Computed values

bilayer of α-In2Se3 (fourfold side down) on α-In2Se3 (fourfold side up) in AcBbA AbBcA stacking, under a vertical pressure of 1 GPa, sites lettered from the bottom, anions in capitals by optB86b-vdW (remark: not checked against measurements; a layer's own planes slip at some shifts, so it may keep its form only by symmetry; sensitive to the choice of valence shells) → energy (enthalpy) relative to AcBbA BcCaB stacking 165.07 meV per unit cell, spacing of the atomic planes bounding the van der Waals gap 3.609 Å